Computed values

Formula	Symmetry	Theory	Result
orthorhombic AgC₂N₃	No. 62	r2SCAN+rVV10	calculated least direct gap 3.91 eV
BiCrTeO6	P-31c	r2SCAN+U	calculated least direct gap 2.63 eV; calculated band gap with spin-orbit coupling 2.33 eV